Computed values

Q: What does detailed balance with unit sticking on RPBE//rev-vdW-DF2 give for AlHF<sub>2</sub> adsorbed on the W(110) surface (remark: the same calculation in rev-vdW-DF2 missed its lab check on binding energies)?
A: The log10 k<sub>des</sub> (s⁻¹) at 200 °C is -3.2, the log10 k<sub>des</sub> (s⁻¹) at 300 °C is 0.2 and the log10 k<sub>des</sub> (s⁻¹) at 400 °C is 2.6.

Q: What does r2SCAN give for Ta on Cu's site at the intrinsic stacking fault on (111) in Cu (Fm-3m) (remark: this method missed its lab check)?
A: The change in fault energy per 1% of sites, estimated for a dilute random solid solution is -0.3 mJ/m².

Task: estimate the TASK result for H interstitial near the m-HfO<sub>2</sub>(001)/a-SiO<sub>2</sub> interface (distance to interface 1 = 1.5 Å, in a-SiO<sub>2</sub>, CN(O) = 1 at q = +1, CN(Hf) = 1 and CN(Si) = 1 at q = -1) (remark: one site in one model; the same calculation in HSE06 missed its lab check).
Answer: Fermi level above the monoclinic HfO<sub>2</sub> VBM at which charge states +1 and -1 have equal formation energy 3.58 eV

Task: estimate the B2GP-PLYP-D3(BJ)//ωB97X-D3(BJ) result for the gas-phase dissociative electron attachment e⁻ + SiH(OMe)2 → SiH(OMe) + OCH3⁻ (remark: not checked against measurements).
Answer: thermochemical reaction threshold ΔE(0 K) 1.89 eV

Q: What does optB88-vdW//rev-vdW-DF2 give for decomposition of surface-bound SiHCl to SiH* and Cl* on Ru/Si-terminated CsCl-type RuSi (110) (remark: not checked against measurements)?
A: The Δ<sub>r</sub>E for separately adsorbed species is 0.62 eV.

Q: What does HSE06 ΔSCF on r²SCAN geometries give for the vacancy-F pair (V<sub>Si</sub>–F<sub>i</sub>) in Si (charge +1, atom: F with 1 Si at 1.66 Å, part of the defect) (remark: such values missed their lab check, which had only other elements; one k-point can split like atoms by about 0.3 eV)?
A: The F 1s core-level binding energy shift relative to interstitial F in charge state +1 is -2.14 eV.

Q: What does transition-state theory on ωB97M-V//r²SCAN+rVV10 give for the reaction O-H* + AlMe3 → O-AlMe2* + CH4 (AlMe3 = trimethylaluminium) at a full inhibitor layer of bis(dimethylamino)dimethylsilane (bound by SiMe2(NMe2)2 + H* → SiC4H12N* + C2H7N; 1.8 per nm²) on a-Al<sub>2</sub>O<sub>3</sub> (7.2 OH/nm²) (1.11 nm² surface unit cell, gas-phase pressure of 10 Pa) (remark: not checked against measurements; one patch of a glass that a learned potential made; the slab has a lower form; with estimated vibrations)?
A: The common logarithm of the net per-site reaction rate in s⁻¹ at 150 °C, competition from other reactions ignored is -0.8, the common logarithm of the net per-site reaction rate in s⁻¹ at 250 °C, competition from other reactions ignored is 1.7 and the common logarithm of the net per-site reaction rate in s⁻¹ at 350 °C, competition from other reactions ignored is 1.5.

Task: estimate the RPBE result for interstitial O at the metastable form of the coincidence interface of C54 TiSi2(001) with N-terminated wurtzite AlN(000-1) (one solute atom per 0.79 nm², matched at 4:9 surface cells, rotated by 0.1°, AlN strained by 2.5% and 1.9%, with a the shortest axis and c the longest) (remark: not checked against measurements; an idealized interface, with no sites tried inside the AlN; the clean interface may be only metastable).
Answer: ΔE<sub>seg</sub> for the preferred segregation site, vs an interstitial site in bulk TiSi<sub>2</sub> (<0 = bound) -3.17 eV